MgO (Fm-3m), Na on Mg's site, charge 0, spin 1/2, about Cs symmetry
functional: r2SCAN on HSE06 geometries
remark: HSE06, which gave the structure, may spread the hole too far; its structure isn't quite that of the measured centre
net spin on all the Mg atoms: -0.04 electrons
net spin on all the Na atoms: 0.00 electrons
net spin on all the O atoms: 1.04 electrons

a-InGaZnO4 at a low density of 4.75 g/cm³, O atom (bonded to 1 In, 1 Ga and 1 Zn; 3.79 Å from the defect) at an O vacancy holding one H (charge -1; as H on metal; the missing O was bonded to 2 In, 1 Ga and 1 Zn; nearest metals In at 1.7 Å, Ga at 2.0 Å, In at 2.4 Å, Zn at 2.7 Å and Zn at 3.4 Å)
functional: r²SCAN
remark: such values missed their lab check; a learned potential made the glass; it may ionize in a larger cell; metals trap two of the electrons, and in HSE06 such forms are almost never as stable as charge +1
quadrupole coupling C_Q of ¹⁷O: 4.74 MHz
field-gradient asymmetry η: 0.87

wurtzite CdSe (P63mc) with In on 6.25% of the Cd sites (1.1×10²¹ cm⁻³), periodic array of neutral dopants, at the undoped r2SCAN+rVV10 lattice, no spin-orbit coupling
functional: TASK on r2SCAN geometries
remark: the same calculation in HSE06 missed its lab check
calculated change in the band gap on doping (between the host-like band edges): -0.277 eV

[Hf(C3H6NO3)(OH)3(H2O)] (solvent: water), distorted octahedral, singlet, ligand bound by 1 alcohol O and 1 carboxyl O, protonated at amine N; ligand, in any protonation state: L-serinate
functional: ωB97M-V/SMD//B3LYP-D4 with no outer waters
intrinsic atomic orbital charge on Hf: 1.66 e
intrinsic atomic orbital charge on the L-serinate ligand: -0.33 e
intrinsic atomic orbital charge on the water ligand: 0.19 e
mean intrinsic atomic orbital charge per hydroxide ligand: -0.51 e
intrinsic atomic orbital charge on the most positive H: 0.439 e

monoclinic zirconia (P2_1/c), complex formed by a Nb-for-Zr substitution and a Si-for-Zr substitution, most favourable atomic arrangement for each defect charge
functional: HSE
remark: the supercell may bias an open shell's anisotropy; not checked against measurements
lowest principal value of the elastic dipole (positive if it expands the crystal) (charge -1, Fermi level at the valence band top): -15.7 eV
middle principal value of the elastic dipole (positive if it expands the crystal) (charge -1, Fermi level at the valence band top): 3.1 eV
highest principal value of the elastic dipole (positive if it expands the crystal) (charge -1, Fermi level at the valence band top): 8.3 eV

a-In–Ga–Zn–O with cation ratio In:Ga:Zn = 1:3:6, O atom (bonded to 2 Ga and 1 Zn; 3.68 Å from the defect) at interstitial H (charge +1; as a hydroxyl; nearest metals Zn at 2.4 Å, Zn at 2.4 Å, Zn at 2.5 Å, In at 2.8 Å and Ga at 2.8 Å)
functional: r²SCAN
remark: not checked against measurements; a learned potential made the glass; includes a lasting rearrangement of the glass; without the cell's charged background, about 0.2 eV higher per unit of positive charge; with the core hole its sign may differ
initial-state O 1s binding-energy shift (relative to its element's mean in the defect-free film): -0.50 eV
initial-state O 1s binding-energy shift (relative to the same atom without the defect): 0.03 eV

β-phase Si3N4 (0001) surface functionalized with NH2 at 6.0 groups/nm² and NH at 6.0 groups/nm², etch step (*N)2(*NH)Hf(NH2) + HCl(g) → (*N)2(*NH)HfCl + NH3(g) (HCl replacing NH2; Hf in place of the reacting Si atom; the site also has a dative bond to *NH), in-plane cell area of 1.50 nm²
functional: RPBE//r2SCAN+rVV10
remark: not checked against measurements
reaction energy (from the separated reactants to the separated products): -1.42 eV
reaction energy (from the separated reactants to the adsorbed products, before desorption): -1.50 eV
desorption energy of the gaseous product: 0.08 eV

a shorted capacitor of wurtzite AlN (0001) between Pt(111) electrodes, 8 cation planes thick, fcc Pt strained to fit the film, abrupt single-domain model, with 1/3 N removed for each outermost cation at its top interface, polarized toward the top interface
functional: TASK on r2SCAN+rVV10 geometries
remark: the same calculation in HSE06 missed its lab check; an electrode reconstructed
electron barrier (interface that the polarization points away from): 4.31 eV
electron barrier (interface that the polarization points toward): 1.96 eV
hole barrier (interface that the polarization points away from): 1.63 eV
hole barrier (interface that the polarization points toward): 3.99 eV

solid Bi(C3H5O)3 (C3H5O has SMILES C=CC[O-]), molecules joined by long bonds, space group P-1, 8 formula units per primitive cell, an ordered model of a disordered crystal
functional: PBE0-D4//rev-vdW-DF2
remark: the same calculation in rev-vdW-DF2 missed its lab check on differences between like compounds
static sublimation energy (no vibrations): 165.0 kJ/mol
sublimation enthalpy at 298 K (estimated as the static energy minus 2RT): 160.0 kJ/mol
D4 dispersion part of the static sublimation energy: 109.3 kJ/mol

gaseous SiH2ClBr, name: bromochlorosilane
functional: binary-encounter-Bethe (BEB) theory on Hartree-Fock orbitals with an ωB97M-V threshold
remark: this method missed its lab check
peak total electron-impact ionization cross section: 10.7 Å²

ferroelectric lithium tantalate, Br-for-O substitution
functional: HSE
remark: a further charge may be stable; this method missed its lab check
highest stable charge: 5 e
lowest stable charge: 0.00 e

c-boron nitride, B interstitial, charge 0, C2v symmetry, local vibrational mode: the 3rd highest of 3
functional: RPBE at r2SCAN's lattice
remark: may lie within the host's longitudinal optical band
harmonic wavenumber: 1346 cm-1